Computed values

antiperovskite Sr$_3$GeO(110) (space group Pnma) (top layer half a plane of Sr$_4$Ge$_2$, then Sr) was studied in r2SCAN+rVV10, where its isotropic surface stress f (tensile positive) equals 0.3 N/m.
A magnesium-for-gallium substitution in InGa$_2$Sb$_3$ (space group Cc) (site 4a at 0.5 0.25 1.0, in the growth that favours it most) was studied in r2SCAN+rVV10 with HSE06 band edges, where its ΔE$_f$(q = 0) with the Fermi energy at the VBM equals 0.65 eV and its ΔE$_f$(q = -1) with the Fermi energy at the VBM equals 0.67 eV.
The (010) surface of wolframite-type GaTaO4 (space group P2/c) (ending in 2 O over Ga, from the bulk band edges) was studied in HSE06 hybrid DFT, where its CBM depth below vacuum equals 3.31 eV.
A configurationally random alloy of Y$_2$Mo$_{1.75}$Ti$_{0.25}$O$_7$ (space group I4$_1$/a) was studied in r2SCAN+U, where its mean first-shell distance R for Mo–O pairs equals 2.03 Å and its mean first-shell distance R for Ti–O pairs equals 1.97 Å.
Within r2SCAN+rVV10, the (10-1) surface of Pb3SI3Br (space group P21/m) (ending in I (out of PbIBr) over PbBr (out of PbIBr) and Pb) is found to have a computed electronic band gap of the surface of 2.21 eV.
YNiGe(001) (space group Pnma) (top layer half a plane of Y, then Y and, on the other side, top layer half a plane of Y, then NiGe) was studied in r2SCAN meta-GGA, where its averaged surface energy E$_{surf}$ equals 1.76 J/m² and its average isotropic surface stress (positive = tensile) equals 1.4 N/m.
C$_8$HN$_4$O$_2$Rb(100) (space group P2$_1$/c) (top layer half a plane of OH, then half a plane of RbCN$_2$, half a plane of CN, half a plane of C, half a plane of CO, half a plane of CN, half a plane of C, half a plane of C, half a plane of CN, half a plane of CO, half a plane of C, half a plane of CN, half a plane of RbCN$_2$, half a plane of OH and OH, from the bulk band edges) was studied in HSE06 hybrid DFT, where its valence band maximum below the vacuum level equals 5.86 eV.
orthorhombic Sr$_2$Ge(100) (space group Pnma) (top layer Sr, then Sr) was studied in r2SCAN meta-GGA, where its vertical relaxation of surface strontium (negative towards the centre of the slab) equals -0.57 Å.